Calculated properties

r2SCAN gives a sheet of BiGeSbTe4 (remark: doubtful) an electron affinity of 4.25 eV. PBEsol predicts that a sheet of GeSSe (keeping the SnSSe lattice) (remark: doubtful) has an electron affinity of 6.22 eV.